Within PBEsol, MnRhPtAl (space group F-43m) is found to have a mean atomic volume of 13.8 Å³/atom.
Within r²SCAN, TaTi2Nb12 (space group I4/m) is found to have a mean atomic volume of 17.9 Å³/atom.
Within GAM, CuIn6Bi (space group P4/mmm) is found to have a mean atomic volume of 26.1 Å³/atom.
Within PET-OMat-S (machine-learned potential), Zr2W2C3 (space group R-3m) is found to have a mean atomic volume of 12.8 Å³/atom.
Fe2As2SbP (space group C2/m) was studied in MS0, where its mean atomic volume equals 15.4 Å³/atom.
Within PET-OMat-S (machine-learned potential), Li6Ac2AsP3 (space group Cm) is found to have a mean atomic volume of 19.4 Å³/atom.
Pd6Pt2In (space group Immm) was studied in r²SCAN, where its mean atomic volume equals 15.4 Å³/atom.
Within r²SCAN, ilmenite zinc metastannate is found to have a mean atomic volume of 11.5 Å³/atom.
Within PET-OMat-S (machine-learned potential), MgZnLa2Sn2 (space group Immm) is found to have a mean atomic volume of 27.8 Å³/atom.
Within PET-OMAD-S (machine-learned potential), Ag2SnSTe2 (space group Cmc21) is found to have a mean atomic volume of 29.1 Å³/atom.
Within PBEsol, Cs2La2SnPbF12 (space group P3) is found to have a mean atomic volume of 17.0 Å³/atom.
Within MACE-MPA-0 (machine-learned potential), Hf4TiC5 (space group I4/m) is found to have a mean atomic volume of 12.2 Å³/atom.